{"formula": "Co4NiCu", "sg": "P-6", "case": "neutral Co-on-Ni antisite, 36-atom cell", "xc": "DFT-PBEsol", "electronic DOS in a window of about ±0.4 eV centered on the Fermi energy [states/eV per atom]": 1.004, "spin polarisation near the Fermi level [%]": -64.96, "total spin magnetic moment of the cell [Bohr magnetons]": 43.19, "largest on-site spin moment [Bohr magnetons]": 1.677}
{"formula": "BaGaP₂O₈", "sg": "No. 12", "case": "Si-for-P substitution, sublattice concentration 1/6", "xc": "DFT-PBEsol", "electronic DOS in a window of about ±0.4 eV centered on the Fermi energy [states/eV per atom]": 0.745}